Computed values

compound & system & method & remark & result \\
\hline
Si(100)-(2×1), with one H on each dimer atom & C atom (in C9H24HfN3; bonded to 3 H and C; one of 3 alike) of the adsorbed product of the step Si-H* + Hf(NEtMe)4 → Si-Hf(NEtMe)3* + HNEtMe, coverage 0.85 per nm² & PBEsol ΔSCF on r2SCAN+rVV10 geometries & not checked against measurements; the product may have lower forms & C 1s core-level shift vs. C bound to 3 H and another C in gas-phase TEMAH -0.02 eV \\
Sb + O dissociation channel of the isolated SbO molecule & - & r2SCAN-D4//ωB97X-D3(BJ) & not checked against measurements & ΔE_diss(0 K) 4.25 eV \\
Nd-doped m-HfO2 (P21/c), 6.25 cat% Nd, with 1.56% compensating O vacancies & coherent with the (001) plane of the polar phase at -2% biaxial strain, in its own most stable orientation, one SQS supercell (Hf30Nd2O63) & DFT-PBEsol & not checked against measurements & mean strain-clamped static permittivity, electronic plus ionic 17.8; clamped out-of-plane static dielectric constant with the long axis normal to the film and the 2-fold axis in-plane 15.5; direction-averaged optical permittivity 4.98; lowest principal low-frequency permittivity at constant strain, electronic plus ionic 15.2; intermediate principal static dielectric constant at constant strain 18.6; highest principal static relative permittivity at constant strain 19.8 \\
regular Si-O bond near the interface of orthorhombic Hf0.5Zr0.5O2(100) on amorphous SiO2 & 0.6 Å into the amorphous SiO2 from interface 1, total charge 0, reaction: among the atoms of Si-O + H2O, a step that breaks Hf-O, Hf-O and O-H and forms Hf-O and O-H & HISS & one path at one site in one model; a more direct path may be much lower; not checked against measurements & forward activation energy 1.93 eV; ETS − EFS 0.41 eV \\
the gas-phase ion-pair formation e⁻ + TaCl5(CO) → TaCl4(CO)⁺ + Cl⁻ + e⁻ & - & r2SCAN-D4//ωB97X-D3(BJ) & not checked against measurements & 0 K thermochemical limit for the reaction 7.22 eV \\
first intermediate in the aqueous cleavage of the Si-Si bond of Si(SiH3)2(OH)-SiH3 (a cluster model of silicon) by HF2⁻ & 3 further explicit waters, etchant at 1 mol/L, associative path; at this point: adduct & B3LYP-D4/C-PCM & - & interatomic distance r(Si-Si) for the bond to the departing group 2.339 Å; new Si–F bond length 2.145 Å; ∠(new bond, bond to LG) 80 ° \\
bare HfO2(-111) in the monoclinic phase & reaction HfCl3* → HfCl2* + Cl* (further dissociation; following HfCl4 → HfCl3* + Cl*; the grafted Hf is bonded to two O of the surface), in-plane supercell area 1.31 nm² & transition-state theory on rev-vdW-DF2//r2SCAN+rVV10 & not checked against measurements & log10(k/s⁻¹) from the start of the reaction path at 100 °C 5.0; log10(k/s⁻¹) from the start of the reaction path at 200 °C 6.5; log10(k/s⁻¹) from the start of the reaction path at 300 °C 7.5; log10(k/s⁻¹) from the start of the reaction path at 400 °C 8.2 \\
α-BeO & complex of an oxygen vacancy defect and hydrogen in an interstitial position (Vac_O–H_i), charge -1, atom: Be with 4 O at 1.60 to 1.65 Å, 3.1 Å from the defect & PBEsol ΔSCF on r2SCAN geometries & such values missed their lab check, which had only other elements & ΔBE(Be 1s) vs. defect-free bulk -0.75 eV \\
interstitial H near the Si(001)/Si3N4 interface & 1.6 Å on the Si side of interface 2, coordinated by 2 Si at charge +1 and by 1 Si at charge -1 & TASK & one site in one model; one charge is only metastable; the same calculation in HSE06 missed its lab check & (+1/0) charge transition level above the Si VBM 1.08 eV \\
InGaZnO4 quenched into the amorphous state at 270 K ps⁻¹ & O atom (of a hydroxyl; neighbours Zn at 1.86 Å (which has 3 O), Zn at 1.96 Å (5 O); H at 0.983 Å; 0.98 Å from the defect) at interstitial H (charge +1; as a hydroxyl; nearest metals Zn at 2.3 Å, Zn at 2.4 Å, Ga at 2.5 Å, Ga at 2.8 Å and In at 3.2 Å) & DFT-r2SCAN & not checked against measurements; a learned potential made the glass; without the cell's charged background, about 0.2 eV higher per unit of positive charge; with the core hole its sign may differ & O 1s BE shift (initial state only) vs. mean O BE of the defect-free film 0.45 eV; initial-state O 1s core-level binding energy shift relative to the same atom in the defect-free structure 1.13 eV \\
bcc W(110) / MnP-type PtSi(010) junction & sequence from the lowest layer up, 14:3 near-coincidence of surface cells, strains within 1.8%, 6° rotation between one crystal's close-packed rows and the next's & DFT-r2SCAN & an idealized interface; a lower structure may exist & lower tungsten net Bader charge per unit area 3.1 e/nm²; upper-PtSi net Bader charge per unit area -3.1 e/nm² \\
CH2CC/PtSi(011), Si-terminated, axes b < a < c & - & optB88-vdW//rev-vdW-DF2 & the same calculation in rev-vdW-DF2 missed its lab check & ΔEf [CH4(g)/H2(g) reference] 4.04 eV \\